Computed values

The reaction H(g) + H* → H2(g) (abstraction by a radical) at a surface Si atom on hydrogen-covered silicon (001)-2×1 surface with its in-plane lattice parameter changed by −1.5% (2.29 nm² cell) was studied in r2SCAN+rVV10, where its zero-point vibrational energy (ZPVE) correction to the reaction energy between separated reactants and separated products equals 0.06 eV.